Simulation summary

HfO$_2$ in Pca2$_1$, scandium dopant on a hafnium site paired with a fluorine dopant on an oxygen site, charge -1, spin 1/2, on the O site with 3 Hf at a mean 2.10 Å, about C1 symmetry, nucleus: Hf with 6 O at 2.06 to 2.34 Å and 1 F at 2.32 Å, with the most spin | HSE06 (remark: this charge is never the stable one; the electron may be partly the host's own) | local spin population from Voronoi analysis: 0.239 electrons | integrated s spin density inside the atomic PAW sphere: 0.002 electrons | p contribution to the site's PAW-sphere spin magnetisation: 0.003 electrons | atomic d spin population ρ$_d$ (PAW sphere): 0.207 electrons
tetragonal BaTiO3 in P4mm, interstitial Ag, with the pure elements as reservoirs | rev-vdW-DF2 with HSE06 band edges (remark: the perfect host is probably unstable at 0 K; a lower state may be missing; not checked against measurements) | formation energy ΔE$_f$ with the Fermi level at the center of the bandgap: 4.79 eV | defect charge state q (E$_F$ at midgap): 2 e
cyclo[CH2CHCHCHCHCH] adsorbed on Al/Ru-terminated RuAl(110) | optB88-vdW//rev-vdW-DF2 (remark: the same calculation in rev-vdW-DF2 missed its lab check) | formation energy relative to CH$_4$(g) and H$_2$(g): 4.72 eV
layered hexagonal GaN co-doped with 16.7 cat% Mg and 8.33 cat% Ta, held flat, unstressed, disorder represented by a single Ga$_{36}$Mg$_8$Ta$_4$N$_{48}$ quasirandom cell | HSE06 on r²SCAN+rVV10 geometries (remark: not checked against measurements) | valence-band-edge shift from the wurtzite phase, referenced to the anions: 0.41 eV | CBM relative to wurtzite CBM (aligned at the anions): -0.30 eV
Cl-modified Al(111) (4.8 Cl nm⁻² added to the bare surface), recoil ejection of AlCl from the surface, kick along the outward normal to the group fragment of 1 Al and 1 Cl as a whole with ligands that it shared with its neighbours, which has 9 Al-Al and 1 Cl-Al bonds to the surface and whose Al lies 5.60 Å below the highest atom, 0.83 nm² cell at 0 K, one trajectory after a recoil of 5.005 eV | r²SCAN molecular dynamics | rise in potential energy 14.52 fs into the simulation: 0.50 eV | rise in potential energy 29.34 fs into the simulation: 1.39 eV | rise in potential energy 45.73 fs into the simulation: 2.27 eV | rise in potential energy 70.41 fs into the simulation: 2.75 eV | rise in potential energy 107.65 fs into the simulation: 3.12 eV | rise in potential energy 205.04 fs into the simulation: 4.05 eV
Ta3N5 in Cmcm, K on Ta's site, on the 8f site with 6 N neighbours at a mean 2.09 Å | G0W0@r²SCAN + r²SCAN relaxation energies (remark: a charge may not be stable; not converged with the cell's size; not checked against measurements) | (4+/3+) defect level above the top of the valence band: 0.17 eV | (3+/2+) defect level above the top of the valence band: 0.08 eV
bare ZrN(100), ordered monolayer of the thiol C12H26S (R-SH → RS* + ½ H2, R = dodecyl), 4.77 molecules per nm², 1 per cell | rev-vdW-DF2 (remark: this kind of calculation missed its lab check; such tilts were far too large) | angle between the chain axis and the surface normal: 28 degrees
amorphous indium gallium oxide with an atomic In:Ga ratio of 2:1, Ga atom (neighbours O at 1.91, 1.91, 1.91 and 2.12 Å; H at 1.67 Å; nearest metal In at 3.13 Å; 1.67 Å from the defect) at an O vacancy holding two H (charge 0; as two H on metals; the missing O was bonded to 1 In and 2 Ga; nearest metals Ga at 1.9 Å, Ga at 2.0 Å, In at 2.5 Å, In at 3.1 Å and In at 3.3 Å) | r²SCAN ΔSCF (remark: not checked against measurements; a learned potential made the glass) | Ga 2p core-level shift (CLS) from the mean Ga binding energy in the pristine film: -0.09 eV
clean Ge(111)-2×2 adatom surface, neutral S atom on Ge's site, 1.66 nm² supercell | HSE06-D3(BJ)//r²SCAN+rVV10 (remark: r2SCAN+rVV10 missed its lab check) | E$_{seg}$(L6→L1, threefold), negative for favourable segregation: -2.18 eV | segregation energy, 6th atomic layer → 3rd atomic layer (negative = favourable): -1.33 eV
the gas-phase ligand exchange Al(CH3CH(CH3)O)(CH3)2 + SiCl(CH3)3 → Al(CH3CH(CH3)O)(CH3)Cl + Si(CH3)4 | transition-state theory with Eckart tunneling on r²SCAN-D4//ωB97X-D3(BJ) (remark: not checked against measurements) | decadic logarithm of the reaction rate constant in cm³ per molecule per second at 100 °C in the high-pressure limit: -28.3 | decadic logarithm of the reaction rate constant in cm³ per molecule per second at 200 °C in the high-pressure limit: -25.8 | decadic logarithm of the reaction rate constant in cm³ per molecule per second at 300 °C in the high-pressure limit: -24.1 | decadic logarithm of the reaction rate constant in cm³ per molecule per second at 400 °C in the high-pressure limit: -23.0
TiN(111), with a full layer of NH in the places of the next N, reaction N-H* + AlMe2(OiPr) → N-AlMe(OiPr)* + CH4 (first ligand exchange), 0.93 nm² cell | RPBE//r²SCAN+rVV10 (remark: r2SCAN+rVV10 missed its lab check on barriers) | activation energy from the adsorbed state: 0.85 eV | saddle-point energy relative to the separated reactants: 1.04 eV | reverse barrier from the adsorbed products: 2.13 eV | energetic span δE, max(E$_j$ − E$_i$) with state j after state i, desorption included: 1.04 eV
the reaction SiH4* → SiH3* + H* on Si-terminated tetragonal MoSi2(112) precovered with 6.5 Br per nm², 1.24 nm² cell | harmonic transition-state theory on optB88-vdW//rev-vdW-DF2 (remark: the same calculation in rev-vdW-DF2 missed its lab check on clean surfaces' barriers; the surface itself rearranges; the layer has a lower arrangement that the search missed; the layer rearranges into a higher form than its reference, and a lower one may exist) | log10 k$_{fwd}$ (s⁻¹) at 200 °C: 4.3 | log10 k$_{fwd}$ (s⁻¹) at 300 °C: 5.5 | log10 k$_{fwd}$ (s⁻¹) at 400 °C: 6.3
gas-phase protonolysis MoOF4 + (CH3)2NNH2 → MoO(CH3N(CH3)NH)F3 + HF | transition-state theory with Eckart tunneling on r²SCAN-D4//ωB97X-D3(BJ) (remark: the same calculation in ωB97M-V missed its lab check on rates; overstated, as the saddle lies below the reactants) | decadic logarithm of the reaction rate constant in cm³ per molecule per second at 100 °C in the high-pressure limit: -11.2 | decadic logarithm of the reaction rate constant in cm³ per molecule per second at 200 °C in the high-pressure limit: -12.1 | decadic logarithm of the reaction rate constant in cm³ per molecule per second at 300 °C in the high-pressure limit: -12.7 | decadic logarithm of the reaction rate constant in cm³ per molecule per second at 400 °C in the high-pressure limit: -13.0
amorphous indium gallium oxide with an atomic In:Ga ratio of 1:5, Ga atom (bonded to 4 O at 1.83 to 1.86 Å), pristine, quenched model 7 | HSE06 on r²SCAN geometries (remark: such values missed their lab check; a learned potential made the glass) | C_Q(⁷¹Ga): 17.1 MHz
ZnInGaO4 in R3m, Co on In's site | HSE06 (remark: this method missed its lab check on levels) | emission FWHM at room temperature for hole capture in charge state -1: 0.60 eV
oxidation of the Si-Si bond in the SiH$_3$-SiH$_3$ cluster (a model for silicon) by H$_2$O$_2$ in aqueous medium, 1 extra explicit H2O, 1 M etchant, one-step oxidation | DLPNO-CCSD(T)/CBS//B3LYP-D4 plus ωB97M-V/SMD solvation (remark: this method missed its lab check) | G$_{rel}$ of the reactant complex (RC) at 25 °C, with the infinitely separated reactants set to zero: 28.5 kJ/mol | ΔG$_{TS}$ relative to separated reactants, 2 Si-O bond formations, Si-Si scission and O-O scission, 25 °C: 145.1 kJ/mol | product-complex free energy at 25 °C, referenced to the free reactants: -488.6 kJ/mol
hydroxylated α-Al2O3(0001), with 15.3 bridging OH per nm², O atom (in C2CoO2; bonded to C; one of 2 alike) of the adsorbed product of the step O-H* + CoCp(CO)2 → O-Co(CO)2* + CpH, coverage 0.73 per nm² | HSE06 ΔSCF on r²SCAN+rVV10 geometries (remark: its lab check passed, but had no case like this; the product may have lower forms; less sure, as electrons probably drifted into a level that the hole pulls down) | O 1s binding energy (referenced to the vacuum level of the adsorbate-free surface, calibrated to one measured line): 538.04 eV | ΔBE(O 1s) vs. the substrate peak: 3.89 eV
hydroxylated β-Ga$_2$O$_3$(010) at a terminal OH coverage of 5.8 nm⁻² and a bridging OH coverage of 5.8 nm⁻², surface O atom (bonded to H and Ga, and to Ga of the adsorbate; 0.3 Å below the adsorbate-free surface's top heavy atom) beside the adsorbed product of the step O-GaMe2* + N2O → O-GaMe(OMe)* + N2 (earlier: GaMe3 binds at O-H and loses Me as CH4), adsorbate coverage of 0.73 per nm² | HSE06 ΔSCF on r²SCAN+rVV10 geometries (remark: its lab check passed, but had no case like this; the product may have lower forms) | O 1s binding energy (referenced to the vacuum level of the adsorbate-free surface, calibrated to one measured line): 537.91 eV | ΔBE(O 1s) vs. the substrate peak: 2.15 eV
Si, interstitial chromium atom paired with indium on a lattice site, charge 0, spin 5/2, about C3v symmetry, nucleus: Si with 4 Si at 2.32 to 2.36 Å, 4.82 Å from the atom with the most spin, mean of 3 alike | PBEsol on HSE06 geometries (remark: the isotropic part lacks core polarization) | isotropic part of the ²⁹Si hyperfine tensor: -6.95 MHz | anisotropic HF interaction constant b for ²⁹Si (defined by A∥ = a + 2b): -0.60 MHz
adsorbate-free rutile-type SnO$_2$(110), ordered monolayer of the carboxylic acid C8H8O2 (R-COOH → RCOO* + H*, R = benzyl, H* on a surface anion) | r²SCAN+rVV10 on rev-vdW-DF2 geometries (remark: this kind of calculation missed its lab check; sensitive to the slab's thickness; at one density or more, not every molecule is bonded to the surface; at one density or more, protons moved, so the layer isn't quite the equation's product) | packing density with the lowest energy per molecule among 2.33, 3.11 and 4.66: 2.33 molecules/nm²
IrAl in Pm-3m, iridium vacancy migration, self-diffusion | PBEsol on r²SCAN geometries (remark: not checked against measurements; activation energies built on it missed their lab check) | migration barrier in all three dimensions: 4.93 eV
C$_2$H$_4$* → 2 CH$_2$* on Hf/N-terminated HfN(100) | rev-vdW-DF2 (remark: not checked against measurements) | energy change of the surface reaction, each species adsorbed on its own: 0.79 eV
the reaction SiClN(CH3)2* → N(CH3)2* + SiCl* on Si/Ti-terminated Ti5Si3(0001) | optB88-vdW//rev-vdW-DF2 (remark: the same calculation in rev-vdW-DF2 missed its lab check; the program warned about an electronic state) | activation barrier relative to the adsorbed reactant: 1.23 eV
bare Ru(0001), C atom (bonded to N and 3 C) of intact adsorbed Ta(NtBu)(NEt2)3, coverage 0.63 per nm² | RPBE ΔSCF on r²SCAN+rVV10 geometries (remark: its lab check passed, but had no case like this) | C 1s binding energy (referenced to the Fermi level, calibrated to one measured line): 286.02 eV